Computed values

A Zn atom (neighbours O at 1.84, 1.86 and 2.05 Å; nearest metal Zn at 2.67 Å; 2.53 Å from the defect) at an O vacancy (charge +2; the missing O was bonded to 2 Ga and 1 Zn; nearest metals Ga at 2.0 Å, Ga at 2.1 Å, Zn at 2.5 Å, Ga at 3.3 Å and Ga at 3.4 Å) in amorphous ternary oxide containing gallium and zinc in a mole ratio of 1 to 1 was studied in DFT-r2SCAN (remark: such values missed their lab check; a learned potential made the glass; the sign means little, as η is near 1), where its ⁶⁷Zn quadrupolar coupling constant C_Q equals 47.5 MHz and its asymmetry parameter η of the electric field gradient tensor equals 0.94.
Within HISS, an O vacancy close to the o-HfO2(100)/a-SiO2 heterointerface (3.0 Å into the orthorhombic HfO2 from interface 1, total charge +1, reaction: H in the O vacancy → the vacancy + H on a nearby anion) (remark: one path at one site in one model; not checked against measurements) is found to have a forward reaction barrier of 3.10 eV, a reverse reaction barrier of 1.23 eV and a ΔE_rxn of 1.87 eV.